Calculated properties

r2SCAN with HSE06 band edges gives the $\mathrm{V_{O}}$ defect in monoclinic Ga$_{2}$O$_{9}$Y$_{4}$ in P2$_{1}$/c (4e (0.32, 0.73, 0.39)) (remark: further charges may be stable) a (0/2+) charge transition level above the VBM of 2.90 eV and a (0/2+) charge transition level below the CBM of 2.44 eV.
r2SCAN+rVV10 gives the random-alloy phase of Pb$_{0.5}$Mn$_{0.5}$Se in Fm-3m a mixing enthalpy of 67.4 meV/atom, a regular-solution interaction parameter of 0.539 eV per shared site, a spin magnetisation per atom of 0.00 μB/atom, a theoretical density of 7.04 g cm⁻³ and a unit-cell volume increase over the Vegard value of 3.3 %.